Simulation summary

We ran optB88-vdW on tetragonal AlLaCu (P4/nmm, no. 129) and found that its ΔH_f is -0.36 eV per atom.
We ran PET-MAD-S 1.6 (machine-learned potential) on rhombohedral Hg3MgSe2Te2 (R3m, no. 160) and found that its isotropic shear modulus μ (Hill approximation) is 13.11 GPa, its aggregate Young's modulus Y (VRH) is 35.62 GPa, its C11 is 63.89 GPa, its C12 is 32.91 GPa, its C13 is 28.15 GPa and its C33 is 70.64 GPa.
When tetragonal Zr2CuZn (P4/mmm, no. 123) is calculated with TPSS, the density of electronic states g(E) within roughly 0.2 eV on either side of the Fermi level is 0.956 states/eV per atom and the mean carrier speed at the Fermi energy is 2.518 10⁵ m/s.
We ran vdW-DF2 on NbWMo4 (P-1) and found that its V/N is 17.2 Å3/atom.
When orthorhombic Ga5As2Sb3 (Imm2, no. 44) (keeping the In5As2Sb3 lattice) is calculated with DFT (r2SCAN), the density of electronic states g(E) within roughly 0.2 eV on either side of the Fermi level is 0.028 states/eV per atom.
When orthorhombic NaLi2Se8S (Imm2, no. 44) is calculated with MACE-MPA-0 (machine-learned potential) (remark: doubtful: it relaxed to a cell whose proportions differ from the given one's by over 8%), the V/N is 25.4 Å3/atom.
When tetragonal V2In (I4/mmm, no. 139) is calculated with AM05, the theoretical energy band gap is 0.00 eV.
We ran SevenNet-0 (machine-learned potential) on Rb2ThPbSeS3 (Pm) and found that its isotropic shear modulus μ (Hill approximation) is 15.75 GPa, its aggregate Young's modulus Y (VRH) is 40.42 GPa, its isotropic Poisson ratio (VRH) is 0.284, its polycrystalline longitudinal sound velocity is 3.192 km s⁻¹, its transverse wave speed c_T in a polycrystalline solid is 1.754 km s⁻¹ and its Debye temperature derived from elastic moduli is 183.6 K.